AlCuSeTe (space group Cc)
functional: GGA-PBEsol
cell volume per atom: 23.9 A^3/atom

AsGa2In4N5 (space group P1), Si(Ga) (4-fold site), 1 in 4
functional: r²SCAN
near-Fermi-level density of states (DOS, window half-width ≈ 0.4 eV): 0.113 states/eV per atom

chalcopyrite AlCuSe2, C(Se), 12.5% C
functional: GGA-PBEsol
remark: doubtful
net spin magnetic moment per cell: 0.242 μ_B
largest local spin magnetic moment μ_spin: 0.045 μ_B

MgSeTe3Zn3 (space group Cm), neutral V(Te) (next to 4 Zn), 32-atom cell
functional: r²SCANh
theoretical widest band gap in the vicinity of the Fermi level: 1.656 eV
theoretical energy separation between the highest filled and lowest empty states: 1.656 eV

2H-BaNiO3 (space group P63/mmc)
functional: SOGGA
theoretical widest band gap in the vicinity of the Fermi level: 0.990 eV
theoretical energy separation between the highest filled and lowest empty states: 0.990 eV

Sc5FeZn4 (space group P4/mmm), (110) surface, 9.1 Å film
functional: HSE06
net magnetic moment μ: 0.02 μB/atom

MgPt7Ge2Bi2 (space group Fmmm), Sb substituting for Ge, 1 in 4
functional: SCAN
near-Fermi-level density of states (DOS, window half-width ≈ 0.4 eV): 0.506 states/eV per atom

Sn2Ge8SeS5Te4 (space group Amm2)
functional: PET-MAD-S 1.6 (machine-learned potential)
heat of formation: -0.12 eV/atom